1. gas-phase TiCl3(NSi2H6) fragmentation yielding TiCl3 and NSi2H6: CCSD(T)//ωB97X-D3(BJ) (remark: not checked against measurements; some of this molecule's thresholds have a large triples correction) bond dissociation energy at 0 K 4.07 eV
2. gaseous SiI(OMe)3, name: iodotrimethoxysilane: binary-encounter-Bethe (BEB) theory on G0W0 levels//ωB97X-D3(BJ) (remark: not checked against measurements) total electron-impact ionization cross section at 70 eV 21.9 Å², total electron-impact ionization cross section at 100 eV 21.3 Å², total electron-impact ionization cross section at 200 eV 17.0 Å², total electron-impact ionization cross section at 500 eV 10.0 Å², total electron-impact ionization cross section at 1000 eV 6.08 Å²
3. clean AlN(10-10), reaction GaCl3(g) → GaCl2* + Cl* (dissociative adsorption; GaCl2 goes to the N atom and Cl to the Al atom) at two bonded surface atoms (bare Al and bare N), 1.23 nm² cell: ωB97M-V//r2SCAN+rVV10 (remark: r2SCAN+rVV10 missed its lab check on barriers; a higher saddle may lie on the way; the saddle covers only a later part of the step; the saddle covers only part of the step; the saddle may be that of another motion) reverse barrier 0.26 eV
4. the reaction HCOOH* → COOH* + H* on Rh(111) precovered with 3.0 PF3 per nm², 1.01 nm² cell: RPBE//rev-vdW-DF2 (remark: any barrier to entering the layer is left out) energy of the transition state relative to the gas-phase reactant 0.55 eV
5. B-Nb2O5 (space group C2/c), cobalt substitutional on niobium (Co_Nb): DD-RSH-CAM (remark: a further charge may be stable; this method missed its lab check) lowest stable charge -3 e
6. amorphous In-Ga-Zn-O (In:Ga:Zn = 3:1:1), Zn atom (neighbours O at 1.98, 2.02 and 2.05 Å; H at 1.63 Å; nearest metal Ga at 2.90 Å; 1.63 Å from the defect) at interstitial H (charge -1; as H on metal; nearest metals Zn at 1.6 Å, Ga at 1.8 Å, In at 3.1 Å, In at 3.3 Å and In at 3.3 Å): HSE06 ΔSCF on r2SCAN geometries (remark: not checked against measurements; a learned potential made the glass; usually not the lowest form at this charge; without the cell's charged background, about 0.2 eV higher per unit of positive charge) core-level Zn 2p binding-energy shift (relative to its element's mean in the defect-free film) 0.04 eV
7. NbAl3 (space group I4/mmm), tI8 D0₂₂, shear loading on (110) toward [1-10], all other stresses relaxed: DFT (r2SCAN) (remark: not checked against measurements; approximate; only a few wavevectors were tested) true stress at the first instability (by a soft phonon) 12.4 GPa, engineering shear strain at the first instability 18.1 %
8. V_Si + 4 H near the Si4O5N2/Si(001) interface, Si side of interface 1, d = 1.0 Å: DFT (r2SCAN) (remark: one site in one model; not checked against measurements) binding energy (positive if bound) relative to 4 separate atoms of interstitial H 5.5 Å into the Si (Fermi level at the VBM of Si) 5.93 eV, binding energy (positive if bound) relative to 4 separate atoms of interstitial H 5.5 Å into the Si (Fermi level at mid-gap of Si) 7.62 eV, binding energy (positive if bound) relative to 4 separate atoms of interstitial H 5.5 Å into the Si (Fermi level at the CBM of Si) 7.88 eV
9. monoclinic HfO2(-111) hydroxylated to 2.3 terminal OH/nm² and 2.3 bridging OH/nm², reaction O-H* + AsCl3 → O-AsCl2* + HCl (first ligand exchange), calculated in a cell of 1.31 square nanometers: transition-state theory on HSE06-D3(BJ)//r2SCAN+rVV10 (remark: r2SCAN+rVV10 missed its lab check on barriers; the products lie above the transition state; the reference surface relaxed to a lower form; the surface rearranged as it relaxed) log10 of the rate constant of crossing the barrier in s⁻¹ (from the adsorbed state, 100 °C) 7.2, log10 of the rate constant of crossing the barrier in s⁻¹ (from the adsorbed state, 200 °C) 8.3, log10 of the rate constant of crossing the barrier in s⁻¹ (from the adsorbed state, 300 °C) 9.0, log10 of the rate constant of crossing the barrier in s⁻¹ (from the adsorbed state, 400 °C) 9.5
10. Mo3Si(110) surface reaction SiH3CH3* → SiH2CH3* + H* (Si-terminated slab, 17.7 at./nm² of preadsorbed Si), 1.35 nm² of surface per periodic cell: harmonic transition-state theory on rev-vdW-DF2 (remark: this method missed its lab check on clean surfaces' barriers; the search may have missed a lower arrangement of the layer) log10 of the forward rate constant in s⁻¹ (200 °C) 4.2, log10 of the forward rate constant in s⁻¹ (300 °C) 5.5, log10 of the forward rate constant in s⁻¹ (400 °C) 6.3, log10 of the reaction probability per collision from the gas (300 °C) -5.9
11. bare Ru(0001), one impact of a neutral 25 eV Kr atom, incident along the normal, on a line that passes 0.77 Å from Ru at the top and 1.30 Å from Ru 2.0 Å below the top, slab at 0 K, depths below the host's highest atom, negative above it: r2SCAN molecular dynamics (remark: one trajectory, not a mean) depth of the projectile (at 1.3 fs) -4.20 Å, depth of the projectile (at 9.8 fs) -3.55 Å, depth of the projectile (at 18.4 fs) -2.90 Å, depth of the projectile (at 27 fs) -2.25 Å, depth of the projectile (at 36.1 fs) -1.61 Å, depth of the projectile (at 40.6 fs) -1.37 Å
12. monoclinic ZrO2 (space group P21/c), C on O's site next to La on Zr's site, charge +3, at a 3-fold site of O, C1 symmetry, local vibrational mode: the highest of 3: PBEsol at r2SCAN's lattice (remark: its lab check passed, but had no case like this; the structure may be metastable in r2SCAN) harmonic wavenumber 1263 cm-1